Computed values

compound; symmetry; case; method; remark; result
Cd2MgS2Te; P3m1; -; r²SCAN; -; volume 28 Å³ per atom
FePb2; I4/mcm; -; PET-OMat-S (machine-learned potential); -; "shear modulus (Hill average) 25.95 GPa; Young's modulus (Hill average) 65.96 GPa; elastic constant C11 89.57 GPa; elastic constant C12 19.50 GPa; elastic constant C13 29.41 GPa; elastic constant C33 98.11 GPa"
GeF4; I-43m; at 6 GPa; r²SCAN+D3(BJ); without LO-TO splitting; highest zone-center phonon frequency 770 cm⁻¹
Cu2ZnSiS2Te2; C2; -1.5% biaxial strain in the (001) plane; HSE; -; "longest distance from Si to its first shell of neighbours 2.160 Å; strain normal to the (001) plane 1.462 %"
Zr2AlN; R-3m; -; GGA-PBEsol; -; "density of states within about 0.2 eV of the Fermi level 0.371 states/eV per atom; mean Fermi velocity 4.530 10⁵ m/s; shear modulus (Hill average) 84.62 GPa; Young's modulus (Hill average) 212.9 GPa; elastic constant C11 287.4 GPa; elastic constant C12 65.91 GPa"
Nb3W2Mo; P2/m; +2.25% uniaxial strain along [001], other dimensions held; GGA-PBEsol; -; calculated band gap 0.0 eV
LaPdAs; Cmcm; -; HSE; -; calculated band gap 0.0 eV
W3Mo2C5; P-6m2; -; GGA-PBEsol; -; resistivity at 300 K 10 μΩ cm